DFT results

At the DFT-LDA level, CdTiO3 (cadmium titanium oxide) [#161] (remark: doubtful: it includes the strain energy of another functional's geometry) shows a relative total energy (Imma phase taken as zero) of -6.50 meV per atom.